Relaxed structures from a DFT study of Si on Mo's site paired with one Mo vacancy in MoSi2 (I4/mmm)

They can include metastable forms and reference structures, such as a clean host or a free molecule. Learned potentials proposed many of the starting structures, and made any amorphous part.

A periodic cell (Mo98Si201), relaxed in r2SCAN:
299
Lattice="0 0 15.6363 0 -16.0089 0 16.0089 0 0" pbc="T T T"
Mo 9.603 -16.004 0.004
Si 0.748 -12.801 0.009
Mo 6.415 -12.801 0.004
Mo 9.594 -12.801 0.004
Mo 12.757 -12.801 0.003
Mo 6.412 -9.591 0.004
Mo 9.603 -9.597 0.004
Mo 12.79 -9.588 0.003
Mo 3.231 -9.546 0.004
Mo 15.997 -9.549 0.004
Mo -0.001 -6.398 0.004
Mo 3.211 -6.399 0.004
Mo 6.412 -6.39 0.004
Mo 9.607 -6.396 0.004
Mo 12.804 -6.393 0.004
Mo -0.001 -3.195 0.004
Mo 3.211 -3.193 0.004
Mo 6.412 -3.202 0.004
Mo 9.607 -3.196 0.004
Mo 12.804 -3.2 0.004
Mo 3.231 -0.046 0.004
Mo 6.412 -0.001 0.004
Mo 12.79 -0.004 0.003
Mo 15.997 -0.044 0.004
Si 14.413 -14.372 1.244
Si 14.413 -11.229 1.244
Si 1.716 -14.522 1.281
Si 4.759 -14.35 1.256
Si 8.001 -14.408 1.294
Si 11.195 -14.41 1.295
Si 4.759 -11.251 1.256
Si 8.001 -11.193 1.294
Si 11.195 -11.191 1.295
Si 1.716 -11.08 1.281
Si 1.601 -7.977 1.301
Si 4.833 -7.984 1.298
Si 8.005 -8.001 1.29
Si 11.204 -7.998 1.291
Si 14.393 -7.995 1.293
Si 1.603 -4.796 1.291
Si 4.813 -4.796 1.292
Si 8.012 -4.796 1.292
Si 11.204 -4.796 1.292
Si 14.403 -4.796 1.29
Si 1.601 -1.615 1.301
Si 4.833 -1.609 1.298
Si 8.005 -1.592 1.29
Si 11.204 -1.594 1.291
Si 14.393 -1.597 1.293
Si 0 -16.005 2.601
Si 6.394 -15.987 2.615
Si 9.603 -16.005 2.624
Si 12.814 -15.992 2.614
Si 3.227 -12.801 2.595
Si 6.41 -12.801 2.617
Si 9.602 -12.801 2.625
Si 12.793 -12.801 2.611
Si 15.985 -12.801 2.608
Si 0 -9.596 2.601
Si 3.235 -9.563 2.63
Si 6.394 -9.614 2.615
Si 9.603 -9.596 2.624
Si 12.814 -9.609 2.614
Si 3.209 -6.391 2.626
Si 6.413 -6.394 2.627
Si 9.607 -6.398 2.625
Si 12.804 -6.397 2.625
Si 16.004 -6.394 2.626
Si 3.209 -3.201 2.626
Si 6.413 -3.198 2.627
Si 9.607 -3.194 2.625
Si 12.804 -3.196 2.625
Si 16.004 -3.199 2.626
Si 3.235 -0.03 2.63
Mo 1.604 -14.397 3.872
Mo 4.804 -14.404 3.915
Mo 8.005 -14.402 3.916
Mo 11.204 -14.402 3.915
Mo 14.407 -14.401 3.902
Mo 1.604 -11.204 3.872
Mo 4.804 -11.197 3.915
Mo 8.005 -11.199 3.916
Mo 11.204 -11.199 3.915
Mo 14.407 -11.201 3.902
Mo 1.603 -7.995 3.916
Mo 4.81 -7.992 3.92
Mo 8.005 -7.998 3.914
Mo 11.208 -7.999 3.913
Mo 14.407 -7.998 3.914
Mo 1.602 -4.796 3.913
Mo 4.808 -4.796 3.916
Mo 8.009 -4.796 3.916
Mo 11.207 -4.796 3.915
Mo 14.407 -4.796 3.914
Mo 1.603 -1.597 3.916
Mo 4.81 -1.6 3.92
Mo 8.005 -1.594 3.914
Mo 11.208 -1.594 3.913
Mo 14.407 -1.595 3.914
Si 0.001 -16 5.192
Si 3.202 -16.003 5.202
Si 6.406 -16.001 5.202
Si 9.606 -16.002 5.201
Si 12.809 -15.999 5.197
Si 3.206 -12.801 5.183
Si 6.411 -12.801 5.203
Si 9.606 -12.801 5.202
Si 12.801 -12.801 5.198
Si 16.007 -12.801 5.191
Si 0.001 -9.601 5.192
Si 3.202 -9.598 5.202
Si 6.406 -9.6 5.202
Si 9.606 -9.599 5.201
Si 12.809 -9.602 5.197
Si 0 -6.397 5.202
Si 3.204 -6.396 5.204
Si 6.41 -6.395 5.205
Si 9.608 -6.4 5.202
Si 12.808 -6.399 5.202
Si 0 -3.195 5.202
Si 3.204 -3.197 5.204
Si 6.41 -3.197 5.205
Si 9.608 -3.193 5.202
Si 12.808 -3.194 5.202
Si 1.601 -14.403 6.527
Si 4.804 -14.403 6.532
Si 8.006 -14.403 6.534
Si 11.207 -14.403 6.533
Si 14.409 -14.403 6.528
Si 1.601 -11.198 6.527
Si 4.804 -11.198 6.532
Si 8.006 -11.199 6.534
Si 11.207 -11.198 6.533
Si 14.409 -11.198 6.528
Si 1.601 -7.998 6.533
Si 4.806 -7.998 6.535
Si 8.007 -7.998 6.533
Si 11.209 -7.999 6.532
Si 14.409 -8 6.533
Si 1.601 -4.796 6.534
Si 4.806 -4.796 6.534
Si 8.01 -4.796 6.534
Si 11.208 -4.796 6.533
Si 14.408 -4.796 6.533
Si 1.601 -1.594 6.533
Si 4.806 -1.595 6.535
Si 8.007 -1.594 6.533
Si 11.209 -1.593 6.532
Si 14.409 -1.592 6.533
Mo 0.004 -16 7.822
Mo 3.199 -16 7.822
Mo 6.406 -16.003 7.822
Mo 9.607 -16.002 7.822
Mo 12.809 -16.001 7.822
Mo 0.004 -12.801 7.822
Mo 3.197 -12.801 7.822
Mo 6.401 -12.801 7.822
Mo 9.607 -12.801 7.822
Mo 12.812 -12.801 7.821
Mo 0.004 -9.602 7.822
Mo 3.199 -9.601 7.822
Mo 6.406 -9.598 7.822
Mo 9.607 -9.599 7.822
Mo 12.809 -9.6 7.822
Mo 0.001 -6.398 7.822
Mo 3.202 -6.398 7.822
Mo 6.407 -6.397 7.822
Mo 9.608 -6.398 7.822
Mo 12.809 -6.398 7.822
Mo 0.001 -3.194 7.822
Mo 3.202 -3.195 7.822
Mo 6.407 -3.196 7.822
Mo 9.608 -3.195 7.822
Mo 12.809 -3.194 7.822
Si 1.601 -14.403 9.117
Si 4.804 -14.403 9.112
Si 8.006 -14.403 9.11
Si 11.207 -14.403 9.11
Si 14.409 -14.403 9.115
Si 1.601 -11.198 9.117
Si 4.804 -11.199 9.112
Si 8.006 -11.199 9.11
Si 11.207 -11.198 9.11
Si 14.409 -11.198 9.115
Si 1.601 -7.998 9.111
Si 4.806 -7.998 9.109
Si 8.007 -7.998 9.11
Si 11.209 -7.999 9.111
Si 14.409 -8 9.111
Si 1.601 -4.796 9.11
Si 4.806 -4.796 9.109
Si 8.01 -4.796 9.11
Si 11.208 -4.796 9.11
Si 14.408 -4.796 9.11
Si 1.601 -1.594 9.111
Si 4.806 -1.595 9.109
Si 8.007 -1.594 9.11
Si 11.209 -1.593 9.111
Si 14.409 -1.592 9.111
Si 3.201 -16.003 10.442
Si 6.406 -16.001 10.442
Si 9.606 -16.002 10.442
Si 12.809 -15.999 10.446
Si 6.411 -12.801 10.44
Si 9.605 -12.801 10.442
Si 12.801 -12.801 10.445
Si 3.201 -9.598 10.442
Si 6.406 -9.6 10.442
Si 9.606 -9.599 10.442
Si 12.809 -9.602 10.445
Si -0.001 -6.397 10.442
Si 3.203 -6.396 10.44
Si 6.41 -6.395 10.438
Si 9.608 -6.4 10.442
Si 12.808 -6.399 10.441
Si -0.001 -3.195 10.442
Si 3.203 -3.196 10.44
Si 6.41 -3.197 10.438
Si 9.608 -3.193 10.442
Si 12.808 -3.194 10.441
Si 0.001 -16 10.452
Si 3.206 -12.801 10.461
Si 16.006 -12.801 10.453
Si 0.001 -9.601 10.451
Mo 4.804 -14.404 11.728
Mo 8.005 -14.402 11.727
Mo 11.203 -14.402 11.728
Mo 14.406 -14.401 11.74
Mo 4.804 -11.198 11.728
Mo 8.005 -11.199 11.727
Mo 11.203 -11.199 11.728
Mo 14.406 -11.2 11.74
Mo 1.603 -7.995 11.728
Mo 4.81 -7.992 11.724
Mo 8.005 -7.998 11.73
Mo 11.207 -7.999 11.73
Mo 14.407 -7.998 11.729
Mo 1.602 -4.796 11.731
Mo 4.807 -4.796 11.728
Mo 8.009 -4.796 11.728
Mo 11.207 -4.796 11.729
Mo 14.407 -4.796 11.73
Mo 1.603 -1.597 11.728
Mo 4.81 -1.6 11.724
Mo 8.005 -1.594 11.73
Mo 11.207 -1.594 11.73
Mo 14.407 -1.595 11.729
Mo 1.603 -14.397 11.773
Mo 1.603 -11.205 11.773
Si -0.001 -16.005 13.042
Si 6.394 -15.987 13.028
Si 9.603 -16.005 13.019
Si 12.814 -15.992 13.029
Si 3.227 -12.801 13.049
Si 6.409 -12.801 13.026
Si 9.601 -12.801 13.019
Si 12.793 -12.801 13.032
Si 15.983 -12.801 13.035
Si -0.001 -9.596 13.042
Si 3.234 -9.563 13.014
Si 6.394 -9.614 13.028
Si 9.603 -9.596 13.019
Si 12.814 -9.609 13.029
Si 3.209 -6.391 13.017
Si 6.413 -6.394 13.016
Si 9.607 -6.398 13.019
Si 12.804 -6.397 13.019
Si 16.004 -6.394 13.017
Si 3.209 -3.201 13.017
Si 6.413 -3.198 13.016
Si 9.607 -3.194 13.019
Si 12.804 -3.196 13.019
Si 16.004 -3.199 13.017
Si 3.234 -0.029 13.014
Si 8.001 -14.408 14.349
Si 11.195 -14.41 14.348
Si 8.001 -11.193 14.349
Si 11.195 -11.191 14.348
Si 1.601 -7.977 14.342
Si 4.833 -7.984 14.345
Si 1.601 -1.615 14.342
Si 4.833 -1.609 14.345
Si 1.714 -14.52 14.365
Si 14.413 -14.371 14.399
Si 4.759 -14.35 14.388
Si 4.759 -11.251 14.388
Si 14.414 -11.23 14.399
Si 1.714 -11.081 14.365
Si 8.005 -8.001 14.354
Si 11.204 -7.998 14.352
Si 14.393 -7.995 14.351
Si 1.603 -4.796 14.353
Si 4.813 -4.796 14.351
Si 8.012 -4.796 14.351
Si 11.204 -4.796 14.352
Si 14.403 -4.796 14.353
Si 8.005 -1.592 14.354
Si 11.204 -1.594 14.352
Si 14.393 -1.597 14.351
